1. TiTaRu2 (Fm-3m, No. 225): PET-MAD-S 1.6 (machine-learned potential) (remark: without LO-TO splitting) maximum zone-center phonon frequency (no LO-TO splitting) 242 cm-1
2. SrAl2PbO6 (P4/mmm, No. 123), pressurized to 2 GPa: PET-OMAD-S (machine-learned potential) average volume per atom 10.6 Å^3/atom
3. D022 TaAl3: DFT (PBEsol) density of states N(E) averaged over approximately EF ± 0.2 eV 0.159 states/eV per atom, mean magnitude of the group velocity on the Fermi surface 3.482 10⁵ m/s, Drude plasma energy ħω_p averaged over directions 1.964 eV, in-plane Drude plasma frequency 1.918 eV, unscreened plasma frequency along c 2.053 eV, directionally averaged resistivity–mean free path product 49.82 10⁻¹⁶ Ω m²
4. SnReS4 (P-6m2, No. 187): PBE+D3(BJ) elastic stiffness c33 51.15 GPa, elastic stiffness c44 1.51 GPa, Voigt-Reuss-Hill Poisson ratio ν_VRH 0.383
5. SbB2N3 (Fmm2, No. 42): rev-vdW-DF2 (remark: doubtful) density of states N(E) averaged over approximately EF ± 0.2 eV 0.157 states/eV per atom
6. Fe6PtNi (P4/mmm, No. 123), (001) plane strained biaxially by +2%: TPSS density of states N(E) averaged over approximately EF ± 0.2 eV 0.908 states/eV per atom, spin polarisation near the Fermi level -63.86 %, maximum site-projected spin moment 2.749 Bohr magnetons
7. ordered CdSe0.5Te0.5 (P-4m2, No. 115): DFT-LDA Hill shear modulus 14.49 GPa, VRH-averaged elastic modulus E 39.90 GPa, elastic stiffness c11 78.81 GPa, elastic stiffness c12 36.09 GPa, elastic stiffness c13 48.17 GPa
8. AlInO3 (R3c, No. 161), (0001) plane strained biaxially by +1.6%: TASK theoretical bandgap energy 3.84 eV
9. PbGeO2 (Cmc21): DFT (PBEsol) (remark: without LO-TO splitting) maximum zone-center phonon frequency (no LO-TO splitting) 594 cm-1
10. In2AsSb (Pmm2): LDA+SOC density of states N(E) averaged over approximately EF ± 0.2 eV 0.388 states/eV per atom
11. SbAs (R3m, No. 160), +3% shear deformation between [11-20] and [0001]: r2SCAN meta-GGA density of states N(E) averaged over approximately EF ± 0.2 eV 0.076 states/eV per atom, ΔE vs. the undeformed cell 2.483 meV per atom, shear stress τ 1.000 GPa
12. YRh2Si2 (I4/mmm, No. 139), pressurized to 2 GPa: r2SCAN meta-GGA wavenumber of the lowest-lying optical phonon at the Brillouin zone centre (negative if imaginary) 140.4 cm-1
13. 3C-SiC (F-43m), -1.2% uniaxial strain along [001]: GLLB-SC theoretical bandgap energy 2.29 eV; vs experiment: unstrained SiC (3C, F-43m): band gap = 2.39 eV (298 K)
14. Hf5C5O2 (C2/m, No. 12), in the Hf5N5O2 lattice: WC theoretical bandgap energy 0.00 eV
15. InGa2ScN4 (P-42m, No. 111), uniaxial [100] strain of -1%: DFT (PBEsol) average volume per atom 13.0 Å^3/atom
16. HfZr4O10 (I4/m), +1.5% biaxial strain in the (001) plane: DFT-LDA harmonic average of the effective mass of holes over crystal directions 0.697 m₀